Calculated properties

Q: What does PBEsol give for WIrCo2 [Cmcm, no. 63] (biaxial ε∥ = -0.8%, (010) plane)?
A: The net spin moment is 0.12 μB/atom.

Q: What does HSE06 give for BaCa3O4 [Cmmm]?
A: The computed min. direct gap is 4.394 eV, the GH is 60.20 GPa, the E_Hill is 150.1 GPa, the VRH Poisson's ratio is 0.247, the polycrystalline longitudinal elastic wave velocity vl is 6.493 km/s and the polycrystalline transverse sound velocity is 3.764 km/s.

Task: estimate the PBEsol+D3(BJ) result for C10H12N2O4 [P-1, no. 2].
Answer: hole effective mass (harmonic mean over directions) 2.142 m₀

Q: What does MACE-MPA-0 (machine-learned potential) give for Na2CoSnSe4 [I-4, no. 82] (remark: doubtful: it relaxed to a cell whose proportions differ from the given one's by over 8%)?
A: The bulk elastic modulus is 24 GPa.